Q: What does r2SCAN+rVV10 give for a short-circuited SrRuO$_3$(001)/wurtzite Al$_{0.67}$Sc$_{0.33}$N(0001)/SrRuO$_3$(001) capacitor with RuO$_2$-terminated electrodes (8 cation planes thick, ordered alloy with zigzag chains of the rarer cation, cubic perovskite SrRuO3 strained to fit the film, single domain, at the interface that the polarization points away from) (remark: not checked against measurements; the electrode is strained by up to 6.2%; an electrode reconstructed; an interface reacted)?
A: The area-normalised count of contacts from film nitrogen to electrode ruthenium is 9.6 per nm², the shortest N(film)–Ru(electrode) distance is 1.65 Å, the mean interfacial bond length between film N and electrode Ru is 1.94 Å, the area-normalised count of contacts from film aluminum to electrode oxygen is 4.8 per nm², the shortest Al(film)–O(electrode) distance is 1.78 Å and the mean interfacial bond length between film Al and electrode O is 1.83 Å.

Task: estimate the r2SCAN+rVV10 result for a shorted capacitor of polar (Pca21) Hf0.5Zr0.5O2 (111) between Ru(0001) electrodes (6 cation planes thick, ordered alloy, hcp Ru strained to fit the film, abrupt single-domain model, polarization counted from cubic fluorite, with 1/2 O removed and 1/2 N added for each outermost cation at its top interface, polarized away from the top interface, at the interface that the polarization points away from) (remark: not checked against measurements).
Answer: area-normalised count of contacts from film nitrogen to electrode ruthenium 13.3 per nm², shortest N(film)–Ru(electrode) distance 2.03 Å, mean interfacial bond length between film N and electrode Ru 2.08 Å, area-normalised count of contacts from film oxygen to electrode ruthenium 6.6 per nm², shortest O(film)–Ru(electrode) distance 2.17 Å and mean interfacial bond length between film O and electrode Ru 2.31 Å